Calculated properties

hybrid DFT (HSE06) run on MoNi5 in P-62m, (10-10) facet, 15.1 Å film finished: D(E) averaged from about 0.2 eV below to about 0.2 eV above E_F = 0.616 states/eV per atom
DFT (PBEsol) run on Bi2Sb2Te3 in R-3m, (11-20) facet, 8.7 Å film finished: ionisation energy = 4.33 eV